Simulation summary

| formula | symmetry | case | functional | result |
|---|---|---|---|---|
| Na3I2Br | P-6m2 | (11-20) surface, 4.3 Å film | PBE+D3(BJ) | E_vac − E_CBM 1.82 eV |
| trigonal ZrPI | P3m1, no. 156 | two-dimensional crystal, 2 monolayers | DFT (LDA) | harmonic average of the effective mass of holes over crystal directions 0.337 m₀ |
| Al3Se2S | - | two-dimensional crystal | PBEsol+D3(BJ) | E_vac − E_CBM 4.00 eV |
| Ba2TiSnO6 | P4mm | - | DFT-PBEsol | unit-cell parameter a 5.708 Å; lattice constant c 4.128 Å |
| orthorhombic Ge2SiN4 | Imma, no. 74 | Ga_{Si}, on 1 of 4 sublattice sites | SevenNet-0 (machine-learned potential) | energy of substitution 2.83 eV |
| orthorhombic Fe2Ni | Immm, no. 71 | - | DFT-PBEsol | unit-cell parameter a 2.493 Å; lattice parameter b 3.402 Å; lattice constant c 7.788 Å |
| γ-Si3N4 | Fd-3m, no. 227 | neutral V_{Si} (4-fold site), cell size N_atoms = 28 | PBE0 | calculated highest occupied to lowest unoccupied eigenvalue gap 2.696 eV |
| rhombohedral Ti8C5 | R-3m, no. 166 | B_{C} (site 3 of 3), on 1 of 10 sublattice sites | DFT-PBEsol | near-Fermi-level density of states (DOS, window half-width ≈ 0.4 eV) 0.553 states/eV per atom |